Simulation summary

Crystal & Symmetry & Method & Remark & Heat of formation [eV atom⁻¹] \\
\hline
Rh3AsP & I212121 & vdW-DF-cx & doubtful: it includes the strain energy of another functional's geometry & -0.5 \\
NbTa$_2$Mo$_5$ & I4/mmm, no. 139 & r2SCAN & - & -0.1 \\
Sr$_2$PdAl & R3m, no. 160 & PET-OMat-S (machine-learned potential) & - & -0.5 \\
Be$_2$ZnCdSe$_4$ & I$\bar{4}$, no. 82 & HSE06 & - & -0.8 \\